DFT (r2SCAN) gives Rh6Zn5Ga (Cmmm) a Rh 4d partial density of states at the Fermi level per eV per Rh atom of 0.58, a Zn 3d partial density of states at the Fermi level per eV per Zn atom of 0.020, a Ga 4s partial density of states at the Fermi level per eV per Ga atom of 0.040 and a Ga 4p partial density of states at the Fermi level per eV per Ga atom of 0.19. DFT (r2SCAN) predicts that intermetallic HfNbGa2 (Amm2, #38) has a Hf 5d partial density of states at the Fermi level per eV per Hf atom of 0.71, a Nb 4d partial density of states at the Fermi level per eV per Nb atom of 0.97, a Ga 4s partial density of states at the Fermi level per eV per Ga atom of 0.008 and a Ga 4p partial density of states at the Fermi level per eV per Ga atom of 0.10. DFT (r2SCAN) gives CaPdUSe3 (calcium palladium uranium selenide) (P21/m, #11) a Ca 3d partial density of states at the Fermi level per eV per Ca atom of 0.043, a Pd 4d partial density of states at the Fermi level per eV per Pd atom of 0.25, a U 6d partial density of states at the Fermi level per eV per U atom of 0.088, a U 5f partial density of states at the Fermi level per eV per U atom of 0.79 and a Se 4p partial density of states at the Fermi level per eV per Se atom of 0.083. DFT (r2SCAN) predicts that D023-ZrGa3 (I4/mmm) has a Zr 4d partial density of states at the Fermi level per eV per Zr atom of 0.43, a Ga 4s partial density of states at the Fermi level per eV per Ga atom of 0.032 and a Ga 4p partial density of states at the Fermi level per eV per Ga atom of 0.098. DFT (r2SCAN) gives Pt2La2SbP (P3m1, #156) a La 5d partial density of states at the Fermi level per eV per La atom of 0.60, a La 4f partial density of states at the Fermi level per eV per La atom of 0.052, a Pt 5d partial density of states at the Fermi level per eV per Pt atom of 0.093, a Sb 5s partial density of states at the Fermi level per eV per Sb atom of 0.010, a Sb 5p partial density of states at the Fermi level per eV per Sb atom of 0.15 and a P 3p partial density of states at the Fermi level per eV per P atom of 0.091. DFT (r2SCAN) gives MgZrP (magnesium zirconium phosphide) (P4/nmm, #129) a Zr 4d partial density of states at the Fermi level per eV per Zr atom of 0.44 and a P 3p partial density of states at the Fermi level per eV per P atom of 0.019. DFT (r2SCAN) predicts that SrMgRh4 (F-43m) has a Sr 4d partial density of states at the Fermi level per eV per Sr atom of 0.18 and a Rh 4d partial density of states at the Fermi level per eV per Rh atom of 1.50. DFT (r2SCAN) gives Y2Ir4CuGe3 (yttrium iridium copper germanide) (P-4m2, #115) an Y 4d partial density of states at the Fermi level per eV per Y atom of 0.60, an Ir 5d partial density of states at the Fermi level per eV per Ir atom of 0.46, a Cu 3d partial density of states at the Fermi level per eV per Cu atom of 0.19, a Ge 4s partial density of states at the Fermi level per eV per Ge atom of 0.066 and a Ge 4p partial density of states at the Fermi level per eV per Ge atom of 0.38. DFT (r2SCAN) predicts that La4IrZn (F-43m) has a La 5d partial density of states at the Fermi level per eV per La atom of 0.76, a La 4f partial density of states at the Fermi level per eV per La atom of 0.075, an Ir 5d partial density of states at the Fermi level per eV per Ir atom of 0.19 and a Zn 3d partial density of states at the Fermi level per eV per Zn atom of 0.006. r²SCAN+rVV10 predicts that intermetallic Ba4Rh (Cmce, #64) has a Ba 5d partial density of states at the Fermi level per eV per Ba atom of 0.67 and a Rh 4d partial density of states at the Fermi level per eV per Rh atom of 0.095. DFT (r2SCAN) gives intermetallic Ni4CuAl5 (P4/mmm, #123) a Ni 3d partial density of states at the Fermi level per eV per Ni atom of 0.43, a Cu 3d partial density of states at the Fermi level per eV per Cu atom of 0.060 and an Al 3p partial density of states at the Fermi level per eV per Al atom of 0.23. DFT (r2SCAN) gives intermetallic La12Co5Zn (Immm, #71) a La 5d partial density of states at the Fermi level per eV per La atom of 0.64, a La 4f partial density of states at the Fermi level per eV per La atom of 0.069, a Co 3d partial density of states at the Fermi level per eV per Co atom of 0.36 and a Zn 3d partial density of states at the Fermi level per eV per Zn atom of 0.005. DFT (r2SCAN) predicts that intermetallic Y4CoNi3 (Pmm2, #25) has an Y 4d partial density of states at the Fermi level per eV per Y atom of 0.71, a Co 3d partial density of states at the Fermi level per eV per Co atom of 0.54 and a Ni 3d partial density of states at the Fermi level per eV per Ni atom of 0.37. DFT (r2SCAN) predicts that intermetallic Nb6CoGa (Pm-3, #200) has a Nb 4d partial density of states at the Fermi level per eV per Nb atom of 1.07, a Co 3d partial density of states at the Fermi level per eV per Co atom of 0.63, a Ga 4s partial density of states at the Fermi level per eV per Ga atom of 0.033 and a Ga 4p partial density of states at the Fermi level per eV per Ga atom of 0.25. DFT (r2SCAN) predicts that Na4Si23 (sodium silicide) (Pm-3n, #223) has a Si 3p partial density of states at the Fermi level per eV per Si atom of 0.20. DFT (r2SCAN) predicts that intermetallic SrLaIn6 (Pmm2, #25) has a Sr 4d partial density of states at the Fermi level per eV per Sr atom of 0.36, a La 5d partial density of states at the Fermi level per eV per La atom of 0.68, a La 4f partial density of states at the Fermi level per eV per La atom of 0.10, an In 5s partial density of states at the Fermi level per eV per In atom of 0.059 and an In 5p partial density of states at the Fermi level per eV per In atom of 0.27. DFT (r2SCAN) gives W2SiP (P4mm, #99) a W 5d partial density of states at the Fermi level per eV per W atom of 0.42, a Si 3p partial density of states at the Fermi level per eV per Si atom of 0.076 and a P 3p partial density of states at the Fermi level per eV per P atom of 0.096. DFT (r2SCAN) gives Ta5V5Ge6 (Amm2) a Ta 5d partial density of states at the Fermi level per eV per Ta atom of 0.57, a V 3d partial density of states at the Fermi level per eV per V atom of 0.83, a Ge 4s partial density of states at the Fermi level per eV per Ge atom of 0.009 and a Ge 4p partial density of states at the Fermi level per eV per Ge atom of 0.060. DFT (r2SCAN) predicts that Ca2RhGe (Amm2) has a Ca 3d partial density of states at the Fermi level per eV per Ca atom of 0.29, a Rh 4d partial density of states at the Fermi level per eV per Rh atom of 0.53, a Ge 4s partial density of states at the Fermi level per eV per Ge atom of 0.015 and a Ge 4p partial density of states at the Fermi level per eV per Ge atom of 0.64. DFT (r2SCAN) predicts that Sc5Mg2Rh2Ga (P4/mbm) has a Sc 3d partial density of states at the Fermi level per eV per Sc atom of 1.07, a Rh 4d partial density of states at the Fermi level per eV per Rh atom of 0.19, a Ga 4s partial density of states at the Fermi level per eV per Ga atom of 0.023 and a Ga 4p partial density of states at the Fermi level per eV per Ga atom of 0.54. DFT (r2SCAN) gives Hf2PtGe2 (hafnium platinum germanide) (C2/m, #12) a Hf 5d partial density of states at the Fermi level per eV per Hf atom of 0.50, a Pt 5d partial density of states at the Fermi level per eV per Pt atom of 0.14, a Ge 4s partial density of states at the Fermi level per eV per Ge atom of 0.011 and a Ge 4p partial density of states at the Fermi level per eV per Ge atom of 0.094. r²SCAN+rVV10 predicts that WTe2I (Pmmn) has a W 5d partial density of states at the Fermi level per eV per W atom of 0.30, a Te 5s partial density of states at the Fermi level per eV per Te atom of 0.003, a Te 5p partial density of states at the Fermi level per eV per Te atom of 0.23 and an I 5p partial density of states at the Fermi level per eV per I atom of 0.61. DFT (r2SCAN) predicts that ZrMnFeP2 (zirconium manganese iron phosphide) (I-4m2, #119) has a Zr 4d partial density of states at the Fermi level per eV per Zr atom of 0.59, a Mn 3d partial density of states at the Fermi level per eV per Mn atom of 0.93, a Fe 3d partial density of states at the Fermi level per eV per Fe atom of 0.77 and a P 3p partial density of states at the Fermi level per eV per P atom of 0.066. DFT (r2SCAN) predicts that Sr3Ga2Si (strontium gallium silicide) (Pnma, #62) has a Sr 4d partial density of states at the Fermi level per eV per Sr atom of 0.58, a Ga 4s partial density of states at the Fermi level per eV per Ga atom of 0.026, a Ga 4p partial density of states at the Fermi level per eV per Ga atom of 0.57 and a Si 3p partial density of states at the Fermi level per eV per Si atom of 0.33.